Simulation summary

Ca2TaNbO7 [Cm] by DFT-HSE06 (remark: doubtful: it includes the strain energy of another functional's geometry) -> ΔE_mix vs. C2/m Ca2Nb2O7 and C2/m Ca2Ta2O7 0.020 meV atom⁻¹